Computed values

crystal	symmetry	case	functional	remark	result	measured
lanthanum zirconate	Fd-3m, cubic	(110)-oriented surface	DFT (r2SCAN)	-	E_surf 1.34 J m-2	-
V6MoS14	P63/m	-	r2SCAN+D4	the magnetic order is undecided	maximum atomic magnetic moment μ_max 0.83 μB; μ0M 0.17 T; abs((N_↑ − N_↓)/(N_↑ + N_↓)) at EF 60 %; energy of the lowest non-ferromagnetic order relative to the ferromagnetic state 0.6 meV per magnetic atom	-
Cu1 Ga1 O6 Sc2 Zn1	R3m, rhombohedral	-	DFT (r2SCAN)	-	heat of formation -2.58 eV atom⁻¹	-
TaNiRh	I4mm	(112) surface, no spin	DFT (r2SCAN)	-	E_surf 2.46 J m-2	-
Ca1 F6 Hg1 K2	R3, rhombohedral	-	DFT (r2SCAN)	-	B0 40 GPa	-
NaLi2Sb	Fm-3m	start: r²SCAN	GW (G₀W₀@r2SCAN)	-	theoretical band gap 1.80 eV	-
F48 Mg7 Sn9	R-3, rhombohedral	-	DFT (r2SCAN)	-	mass per unit volume 4.05 g cm⁻³; decomposition energy ΔEd (compound minus competing phases) 14 meV/atom; cohesive energy Ec 4.39 eV atom⁻¹	-
Hf6C5H	C2/m	no spin	DFT (r2SCAN)	-	mass per unit volume 12.53 g cm⁻³; cohesive energy Ec 7.56 eV atom⁻¹; density of states at the Fermi level 0.259 per eV per atom	-
calcium hydride	P-3m1, trigonal	-	HSE06+D3	-	theoretical Eg (direct) 2.91 eV; mass per unit volume 1.65 g cm⁻³; decomposition energy ΔEd (compound minus competing phases) 244 meV/atom	CaH2 (distorted PbCl2 type, Pnma): density 1.9 g/cm³
As2 La3 O3 Sb1 Zn3	C2/m, monoclinic	-	hybrid DFT (HSE06)	-	theoretical band gap 1.40 eV	-
Cu2 Ni1 Sc1	Pmmn, orthorhombic	(201)-oriented surface, no spin	DFT (r2SCAN)	-	E_vac − EF 4.09 eV	-
LiBeAl3Si33C36	Cm	-	DFT (r2SCAN)	-	shear modulus μ 194 GPa; Young's modulus (Y) 449 GPa	-
Ac1 As1	Fm-3m, cubic	-	hybrid DFT (HSE06)	-	theoretical Eg (direct) 0.73 eV; theoretical Eg (with SOC) 0.28 eV	-
Ni7Ga4Si3	R3	-	DFT (r2SCAN)	-	mass per unit volume 7.99 g cm⁻³; decomposition energy ΔEd (compound minus competing phases) 110 meV/atom; cohesive energy Ec 4.50 eV atom⁻¹; density of states at the Fermi level 0.25 per eV per atom	-
Co9 Nd1 Si4	I4/mcm, tetragonal	(001)-oriented surface	DFT (r2SCAN)	-	E_vac − EF 3.49 eV	-
As3 Na1 Sn2	Cmc2_1, orthorhombic	-	hybrid DFT (HSE06)	-	theoretical band gap 0.93 eV	-